First-principles data

Within LDA, a neutral S vacancy defect (site 1 of 3) in trigonal Ti₂ZrS₆ in P3̄m1, No. 164 (36-site supercell) is found to have a theoretical HOMO-LUMO gap of 0.000 eV. Si substituting for As in Ga4P2AsSb in Amm2 (1 in 4) was studied in LDA, where its theoretical HOMO-LUMO gap equals 0.000 eV. A P-for-Ge substitution (3-fold site) in trigonal SnSi₂CGe₂ in P3m1, No. 156 (-2% biaxial strain in the (0001) plane (indexed on the ordered cell), 1 in 8) was studied in LDA, where its theoretical HOMO-LUMO gap equals 0.000 eV. Within r²SCAN+rVV10, a N-for-O substitution (4-fold site) in monoclinic InCu₃O₂ in P2, No. 3 (doped with 25% nitrogen) is found to have a theoretical HOMO-LUMO gap of 0.000 eV. A Ga-for-Zn substitution (next to 3 S and 1 Te) in rhombohedral Zn₂STe in R3m, No. 160 (doped with 25% gallium) was studied in PBE+D4+U, where its theoretical HOMO-LUMO gap equals 0.000 eV. Within PBEsol, trigonal CdHg₅Te₆ in P31m, No. 157 is found to have a theoretical HOMO-LUMO gap of 0.000 eV. Within LDA, N substituting for O in Zn2HfO4 in I41/amd (1 in 16) is found to have a theoretical HOMO-LUMO gap of 0.000 eV. Within PBE+D3(BJ), a neutral Si-on-Sn antisite (next to 1 Ge and 3 Si) in trigonal SnGeSi in P3m1, No. 156 (36-site supercell) is found to have a theoretical HOMO-LUMO gap of 0.000 eV. Within rev-vdW-DF2, a Fe-for-Mo substitution (site 3 of 4) in trigonal Mo₄S₅Se₃ in P3m1, No. 156 (doped with 25% iron) (remark: doubtful: the moment doesn't fit the electron count, so bands are partly filled on this k-mesh) is found to have a theoretical HOMO-LUMO gap of 0.000 eV. Within AM05, a neutral Ge vacancy defect in antifluorite Mg₂Ge (24-site supercell) is found to have a theoretical HOMO-LUMO gap of 0.000 eV. Pb substituting for P (site 3 of 3) in TaNb3P4 in C2 (1 in 16) was studied in PBEsol (remark: doubtful), where its theoretical HOMO-LUMO gap equals 0.000 eV. Within HSE06, Sn substituting for P (site 3 of 3) in In3P2As in Pmm2 (1 in 8) is found to have a theoretical HOMO-LUMO gap of 0.000 eV. A neutral O vacancy defect in rhombohedral CdNiO₂ in R3̄m, No. 166 (32-site supercell) was studied in PBEsol (remark: doubtful: the moment doesn't fit the electron count, so bands are partly filled on this k-mesh), where its theoretical HOMO-LUMO gap equals 0.000 eV. A Ge-for-Ga substitution (next to 2 As and 2 Sb) in orthorhombic Ga₃AsSb₂ in Imm2, No. 44 (1 in every 15 substituted) was studied in optB88-vdW, where its theoretical HOMO-LUMO gap equals 0.000 eV. Within PBE+D3(BJ), tetradymite-type Sb₂SeTe₂ is found to have a theoretical HOMO-LUMO gap of 0.080 eV. Within r²SCANh, a N-for-O substitution (next to 1 W) in tetragonal WO₃ in P4/ncc, No. 130 (doped with 8.33% nitrogen) is found to have a theoretical HOMO-LUMO gap of 0.000 eV, a net spin magnetization integrated over the cell of 1 Bohr magnetons and a largest on-site spin moment of 0.546 Bohr magnetons. Within PBEsol, trigonal Cd₃HgSTe₃ in P3m1, No. 156 is found to have a theoretical HOMO-LUMO gap of 0.000 eV. Within PBEsol0, a neutral Ga vacancy defect in tetragonal InGaN₂ in P4̄m2, No. 115 (biaxially strained by -0.5% in the (001) plane (ordered-cell indices), supercell of 32 atoms) is found to have a theoretical HOMO-LUMO gap of 1.322 eV, a net spin magnetization integrated over the cell of 3 Bohr magnetons and a largest on-site spin moment of 0.513 Bohr magnetons. A Te-for-P substitution in cubic In₄PN₃ in P4̄3m, No. 215 (1 in every 4 substituted) was studied in PBE, where its theoretical HOMO-LUMO gap equals 0.000 eV. Within PBEsol, a neutral Te vacancy defect in trigonal WSTe in P3̄m1, No. 164 (biaxially strained by -2.25% in the (0001) plane (ordered-cell indices), supercell of 24 atoms) is found to have a theoretical HOMO-LUMO gap of 0.064 eV. Within PBEsol, tetragonal ZrSiTe in P4/nmm, No. 129 is found to have a theoretical HOMO-LUMO gap of 0.000 eV. A neutral Te vacancy defect (next to 3 P) in a sheet of AsPTe₃ (30-site supercell) was studied in PBE (remark: doubtful: the k-mesh, or the interpolation on it, may be too coarse), where its theoretical HOMO-LUMO gap equals 0.000 eV. Neutral Cu in an interstitial position in fluorite CdF₂ in Fm3̄m, No. 225 (24-site supercell) was studied in PBEsol, where its theoretical HOMO-LUMO gap equals 0.000 eV. orthorhombic MgCuP in Pnma, No. 62 was studied in PBE, where its theoretical HOMO-LUMO gap equals 0.017 eV.